First-principles data

1. LiCuGa2Se3S (Cm): DFT-PBEsol mean electron effective mass 0.13 electron masses
2. Na3AgF3Br (Pm-3m, no. 221): WC mean electron effective mass 0.45 electron masses
3. BiCuO2 (P63/mmc): HLE16 mean electron effective mass 0.62 electron masses
4. GaAl2P2Sb (Imm2, no. 44): DFT-PBEsol mean electron effective mass 0.16 electron masses
5. Na2HgSnSe2S2 (C2): DFT-PBEsol mean electron effective mass 0.22 electron masses
6. SnGeSi4 (Imm2, no. 44): TASK mean electron effective mass 0.29 electron masses
7. BaSr2S3 (Immm): DFT-r2SCAN (remark: doubtful) mean electron effective mass 0.43 electron masses
8. Ca4AsSbO (I4mm): AM05 mean electron effective mass 0.23 electron masses
9. AuInS2 (R-3m, no. 166): DFT (LDA) mean electron effective mass 0.19 electron masses
10. Ba2AuO2F (R-3m, no. 166): DFT-r2SCAN (remark: doubtful: two programs disagree under PBEsol) mean electron effective mass 0.74 electron masses
11. Te2O2I7Br (P1): DFT (LDA) (remark: doubtful) mean electron effective mass 0.48 electron masses
12. Ba3Pb2SnS6 (C2): DFT-r2SCAN mean electron effective mass 0.49 electron masses